Calculated properties

Q: What does hybrid DFT (HSE06) give for a near-interfacial N atom occupying one C site in a stack of SiO2 on the polar planes of 4H-SiC (3.9 Å into the 4H-SiC from interface 1, the Si face, (0001), of 4H-SiC against SiO2, at a site bonded to 4 Si) (remark: one site in one model; one charge is only metastable; a charge may be bound only by the small cell; this method missed its lab check; includes rebonding)?
A: The vertical (0 → +1) level relative to the valence band maximum of 4H-SiC is 2.42 eV, the energy gained by relaxing the defect in charge state +1 from the geometry of charge state 0 is 0.87 eV and the total mass-weighted displacement, +1/0 is 2.0 amu^½ Å.